{"compound": "bare (-111) surface of monoclinic ZrO2", "system": "O atom (bonded to O, and to O of the surface) of intact adsorbed O3, coverage 0.75 per nm²", "method": "r2SCAN on r2SCAN+rVV10 geometries", "remark": "less sure, as electrons probably drifted into a level that the hole pulls down", "Bader charge of O with the core hole (hole charge included) [e]": 0.05, "number of electrons gained by the adsorbate on core-hole formation from Bader analysis, which overestimates the charge transfer": 0.61}
{"compound": "CH2NH2 on the Si-terminated (110) surface of Mo5Si3", "method": "RPBE//rev-vdW-DF2", "remark": "the same calculation in rev-vdW-DF2 missed its lab check", "formation energy taking CH4(g), NH3(g) and H2(g) as reference states [eV]": 1.19}
{"compound": "gaseous Co(py)", "system": "name: (pyridine)cobalt", "method": "ωB97M-V//ωB97X-D3(BJ)", "remark": "not checked against measurements", "IP_ad [eV]": 5.44}
{"compound": "α-cristobalite SiO2(101) with a single-silanol density of 4.9 nm⁻²", "system": "band of the O-H stretch of hydrogen-bonded OH bonded to Si (one mode per cell) at the reacting site after the step O-MoOCl3* + NH3 → O-MoOCl2(NH2)* + HCl (earlier: MoOCl4 binds at O-H and loses Cl as HCl), 1.6 nm² cell", "method": "rev-vdW-DF2", "remark": "such values missed their lab check in r2SCAN+rVV10; the product may have lower forms", "harmonic frequency ω [cm⁻¹]": 3319}
{"compound": "cubic GaSb", "space_group": "F-43m, no. 216", "system": "in tension along [210], other stresses relaxed", "method": "DFT (r2SCAN)", "remark": "on a k-mesh that may miss the band edges", "calculated bandgap under a tensile strain of 0% [eV]": 0.38, "calculated bandgap under a tensile strain of 1% [eV]": 0.31, "calculated bandgap under a tensile strain of 2.5% [eV]": 0.22, "calculated bandgap under a tensile strain of 5% [eV]": 0.15, "calculated bandgap under a tensile strain of 7.5% [eV]": 0.07, "calculated bandgap under a tensile strain of 10% [eV]": 0.00}
{"compound": "alpha-Al2O3", "system": "defect pair of the oxygen vacancy and lanthanum replacing aluminum, charge +1, spin 1/2, about C1 symmetry, nucleus: Al with 5 O at 1.81 to 1.96 Å, with the most spin", "method": "PBEsol on HSE06 geometries", "e²qQ/h of ²⁷Al [MHz]": 2.80, "Voronoi spin population of the atom [electrons]": 0.246}
{"compound": "cubic Rh", "space_group": "Fm-3m, no. 225", "system": "kink in the close-packed A ledge with a square microfacet on the (111) surface plane, unreconstructed, from the vicinal (15 13 23) surface with kinks 12.0 Å apart and terraces 8.7 Å wide", "method": "RPBE on rescaled PBEsol geometries", "remark": "the same calculation in r2SCAN+rVV10 missed its lab check; not converged with the slab's thickness or the k-mesh", "E_kink [meV]": 181, "average thermal kink spacing estimated at 25 °C for non-interacting kinks [nm]": 150, "average thermal kink spacing estimated at 200 °C for non-interacting kinks [nm]": 12, "average thermal kink spacing estimated at 400 °C for non-interacting kinks [nm]": 3.3}
{"compound": "amorphous Ga2O3", "system": "Ga atom (bonded to 5 O; 3.50 Å from the defect) at an O vacancy holding two H (charge +2; as one H on metal and a hydroxyl; the missing O was bonded to 3 Ga; nearest metals Ga at 1.7 Å, Ga at 2.1 Å, Ga at 2.9 Å, Ga at 3.3 Å and Ga at 3.4 Å)", "method": "DFT (r2SCAN)", "remark": "such values missed their lab check; a learned potential made the glass", "⁷¹Ga quadrupolar coupling constant C_Q [MHz]": 8.6, "asymmetry η_Q of the quadrupole coupling tensor": 0.34}
{"compound": "amorphous In-Ga-Zn oxide (In:Ga:Zn = 2:1:2)", "system": "O atom (of a hydroxyl; neighbours In at 2.06 Å (which has 6 O), In at 2.12 Å (6 O); H at 0.999 Å; 1.0 Å from the defect) at interstitial H (charge -1; as a hydroxyl; nearest metals Zn at 2.6 Å, In at 2.6 Å, In at 2.9 Å, In at 2.9 Å and In at 3.0 Å)", "method": "HSE06 ΔSCF on r2SCAN geometries", "remark": "a learned potential made the glass; it may ionize in a larger cell; metals trap two of the electrons, and in HSE06 such forms are almost never as stable as charge +1; without the cell's charged background, about 0.2 eV higher per unit of positive charge", "XPS chemical shift ΔE_b of the O 1s level relative to its mean in the defect-free film [eV]": 0.09}
{"compound": "α-GaN", "system": "defect pair of phosphorus replacing nitrogen and magnesium replacing gallium, charge 0, spin 1/2, about C3v symmetry, nucleus: Ga with 4 N at 1.94 to 1.95 Å, 4.6 Å from the atom with the most spin, mean of 6 alike", "method": "PBEsol on HSE06 geometries", "remark": "the isotropic part lacks core polarization", "Fermi contact term for ⁶⁹Ga [MHz]": -6.02, "Ga-69 dipolar hyperfine constant A_dip (A∥ = A_iso + 2A_dip) [MHz]": 0.93}
{"compound": "aqueous conversion of [La(C6H5O7)(OH)(H2O)5]⁻ (square antiprismatic, singlet, ligand bound by 2 carboxyl O, protonated at alcohol O) to [La(C6H5O7)(OH)(H2O)4]⁻ (dodecahedral, singlet, ligand bound by 1 alcohol OH and 2 carboxyl O, protonated at coordinated alcohol O)", "system": "balanced by liquid water; ligand, in any protonation state: citrate", "method": "ωB97M-V/SMD//B3LYP-D4 with no outer waters", "remark": "not checked against measurements", "standard Gibbs energy change (ΔG°, 25 °C) [kJ mol⁻¹]": -6.8}
{"compound": "hydroxylated hexagonal La2O3(0001) at a coverage of 10.0 OH per nm²", "system": "reaction O-H* + O-Zr(C5H5)(NMe2)2* → (O)2Zr(C5H5)(NMe2)* + HNMe2 (later ligand exchange; following O-H* + ZrCp(NMe2)3 → O-Zr(C5H5)(NMe2)2* + HNMe2; the grafted Zr is bonded to one O and one OH of the surface), 1.20 nm² cell", "method": "rev-vdW-DF2//r2SCAN+rVV10", "remark": "r2SCAN+rVV10 missed its lab check on barriers; may be largely strain; other bonds change too; the path ends above the lowest product, and the step's own rise may be far lower", "overall reaction barrier, maximum energy rise from any state to a subsequent state, including product desorption [eV]": 0.56}
{"compound": "HfZrO4", "space_group": "Pc, no. 7", "system": "defect pair of yttrium replacing hafnium and magnesium replacing hafnium, polar orthorhombic phase, Hf and Zr in alternate (001) planes, charge 0, spin 1/2, about C1 symmetry, nucleus: Y with 7 O at 2.14 to 3.00 Å, part of the defect, 4.48 Å from the atom with the most spin", "method": "PBEsol on HSE06 geometries", "remark": "a lower, rearranged state exists", "Voronoi spin population of the atom [electrons]": 0.001}
{"compound": "hydrogen interstitial (H_i) in a-In-W-Zn-O with In:W:Zn = 3:1:2", "system": "155-atom sample no. 4", "method": "HISS + transition-state theory with r2SCAN prefactors", "remark": "a learned potential made the glass; the activation energy is too high, to judge by measurements on In-Ga-Zn oxides", "log10 D (cm²/s) at 100 °C, E_F at the CBM, with trapping in charge state -1": -23.6, "log10 D (cm²/s) at 200 °C, E_F at the CBM, with trapping in charge state -1": -19.1, "log10 D (cm²/s) at 300 °C, E_F at the CBM, with trapping in charge state -1": -16.2, "log10 D (cm²/s) at 400 °C, E_F at the CBM, with trapping in charge state -1": -14.1}
{"compound": "Hf0.5Zr0.5O2 on SiO2/Si(001)", "system": "Si atom (bonded to 4 O at 1.59 to 1.77 Å; 2.9 Å from the defect's centre; 1.5 Å into the amorphous SiO2 from the Si/SiO2 interface at the channel's lower face) at an O vacancy (charge +2; 2.3 Å into the amorphous SiO2 from the SiO2/Hf0.5Zr0.5O2 interface nearest the channel's lower face) in a stack", "method": "r2SCAN ΔSCF on HSE06 geometries", "remark": "atoms' shifts narrowly missed their lab check; one small model of the interface; includes a wider rearrangement of the stack; atoms move off their sites; the frozen core made Si's shifts 12% too large in test molecules", "Si 2p core-level shift (CLS) referenced to the same atom in the defect-free cell [eV]": 0.58}
{"compound": "aminated monoclinic HfO2(001) bearing 3.8 μ-NH2 and 3.8 μ-OH per nm²", "system": "band of the Hf-Cl stretch of Cl bonded to Hf (the lower in wavenumber of 2 such; one mode per cell) at the reacting site after the step N-H* + HfCl4 → N-HfCl3* + HCl, 1.1 nm² cell", "method": "DFT (PBEsol)", "remark": "the product may have lower forms", "mean bond length ⟨r⟩ of the stretching bonds [Å]": 2.393}
{"compound": "atomic P on the stepped Ir(211) surface", "system": "1.4 P atoms/nm², most stable site", "method": "rev-vdW-DF2", "remark": "this method missed its lab check on pure metals", "P chemisorption energy (gas ref. PH3 − 3/2 H2, exothermic negative) [eV]": -2.81}
{"compound": "amorphous InGaZnO4 cooled from the melt at 3 K/ps", "system": "O vacancy holding one H (charge 0; as H on metal; the missing O was bonded to 1 In and 2 Ga; nearest metals Ga at 1.8 Å, Ga at 2.2 Å, In at 2.4 Å, In at 3.2 Å and In at 3.7 Å)", "method": "DFT (r2SCAN)", "remark": "not checked against measurements; a learned potential made the glass; it may ionize in a larger cell; this form is never the stable one in HSE06", "overall ESR hyperfine broadening from In, Ga and H nuclei (standard deviation σ) [mT]": 156.1, "standard deviation of the complete electron paramagnetic resonance line shape from hyperfine coupling to all indium, gallium and hydrogen nuclei but the single largest contributor [mT]": 30.9, "effective fraction of the ~170-atom cell over which the spin is delocalised (participation ratio)": 0.027}
{"compound": "CH4 adsorbed on Si-terminated NbSi2(10-12) precovered with 3.9 Cl per nm²", "system": "1.53 nm² cell", "method": "optB88-vdW//rev-vdW-DF2", "remark": "the same calculation in rev-vdW-DF2 missed its lab check on clean surfaces", "adsorbate binding energy (negative = attractive) [eV]": -0.21, "adsorption energy difference from the bare surface (positive if weaker) [eV]": -0.03}
{"compound": "gaseous HfCl3(NHMe)", "system": "name: trichloro(methylamido)hafnium", "method": "binary-encounter-Bethe (BEB) theory on G0W0 levels//ωB97X-D3(BJ)", "remark": "not checked against measurements", "total electron-impact ionization cross section at the peak [Å²]": 19.7, "position of the maximum in the electron ionisation cross-section [eV]": 70}
{"compound": "hydroxylated rutile SnO2(110), with 4.7 terminal OH and 4.7 bridging OH per nm²", "system": "ordered monolayer of the silanetriol C8H20O3Si (O-H* + R-Si(OH)3 → O-Si(OH)2R* + H2O, R = octyl)", "method": "optB88-vdW on rev-vdW-DF2 geometries", "remark": "this kind of calculation missed its lab check; sensitive to the slab's thickness; the silanes aren't cross-linked", "most favorable packing density by energy per molecule (3.11 or 4.66) [molecules/nm²]": 3.11}
{"compound": "reaction Ru(dmpd)2* → Ru(CH3C(CH)CHC(CH2)CH3)(dmpd)* + H* on Ru(0001)", "system": "dmpd: 2,4-dimethylpentadienyl", "method": "harmonic transition-state theory on RPBE//rev-vdW-DF2", "log₁₀(k_−1/s⁻¹), reverse step, per site with θ = 1 for each reacting adsorbate, T = 300 °C": -5.4, "log10 of the reactive sticking coefficient at 300 °C": -14.2}
{"compound": "amorphous In-Ga-Zn-O (In:Ga:Zn = 3:1:1)", "system": "Zn atom (neighbours O at 1.96, 2.01 and 2.03 Å; H at 1.68 Å; nearest metal In at 3.09 Å; 1.68 Å from the defect) at an O vacancy holding one H (charge -1; as H on metal; the missing O was bonded to 2 In and 2 Zn; nearest metals Zn at 1.9 Å, In at 2.2 Å, In at 2.3 Å, Zn at 2.3 Å and Zn at 3.0 Å)", "method": "DFT (r2SCAN)", "remark": "such values missed their lab check; a learned potential made the glass; it may ionize in a larger cell; metals trap two of the electrons, and in HSE06 such forms are almost never as stable as charge +1; the sign means little, as η is near 1", "⁶⁷Zn C_Q [MHz]": -17.6, "asymmetry η_Q of the quadrupole coupling tensor": 0.95}
{"compound": "amorphous Ga-Zn oxide (Ga:Zn = 2:1)", "system": "O atom (bonded to 2 Ga and 1 Zn; 2.85 Å from the defect) at an O vacancy (charge 0; the missing O was bonded to 2 Ga and 1 Zn; nearest metals Ga at 1.4 Å, Ga at 1.6 Å, Zn at 2.4 Å, Ga at 3.1 Å and Ga at 3.3 Å)", "method": "DFT (r2SCAN)", "remark": "such values missed their lab check; a learned potential made the glass", "¹⁷O C_Q [MHz]": 5.21, "asymmetry η_Q of the quadrupole coupling tensor": 0.38}